{"formula": "rhombohedral In2GaAlS6", "sg": "R3", "case": "R3 ordering, 100% unlike pairs", "xc": "DFT (PBEsol)", "lattice constant a [Å]": 6.329, "lattice constant c [Å]": 16.91, "density [g/cm³]": 4.404, "mean distance to the nearest neighbour [Å]": 2.420}
{"formula": "In4TeSeS2", "sg": "P3m1", "xc": "PBE+D3(BJ)", "lattice constant a [Å]": 4.037, "lattice constant c [Å]": 16.53, "density [g/cm³]": 5.195, "mean distance to the nearest neighbour [Å]": 2.650, "shortest distance from S to its first shell of neighbours [Å]": 2.577, "longest distance from S to its first shell of neighbours [Å]": 2.578}
{"formula": "rhombohedral GeSi5N8", "sg": "R-3m", "case": "-1.5% (0001) biaxial strain", "xc": "DFT (PBEsol)", "lattice constant a [Å]": 5.445, "lattice constant c [Å]": 13.66, "density [g/cm³]": 4.617, "mean distance to the nearest neighbour [Å]": 1.800, "shortest distance from Si to its first shell of neighbours [Å]": 1.757, "longest distance from Si to its first shell of neighbours [Å]": 1.892}
{"formula": "orthorhombic KBiHf2O6", "sg": "Amm2", "case": "under 15 GPa", "xc": "DFT (PBEsol)", "lattice constant a [Å]": 8.040, "lattice constant b [Å]": 5.614, "lattice constant c [Å]": 5.675, "density [g/cm³]": 9.090, "mean distance to the nearest neighbour [Å]": 2.085}